DFT results

model of the native oxide film on cobalt, wurtzite CoO(0001) with bridging OH at a surface density of 5.7 nm⁻², reaction Mo(PhEt)2 → Mo(PhEt)* + PhEt (Mo(PhEt)2 = bis(ethylbenzene)molybdenum), 1.40 nm² periodic slab, gas held at 10 Pa by transition-state theory on rev-vdW-DF2//r²SCAN+rVV10 (remark: this method missed its lab check on sticking probabilities; a lower path may exist; this method nearly closes the oxide's gap) => log10 of the net rate per site in s⁻¹, ignoring competing reactions (150 °C) -0.9, log10 of the net rate per site in s⁻¹, ignoring competing reactions (250 °C) -1.0, log10 of the net rate per site in s⁻¹, ignoring competing reactions (350 °C) -1.0, log10 of the net rate per site in s⁻¹, ignoring competing reactions (450 °C) -1.0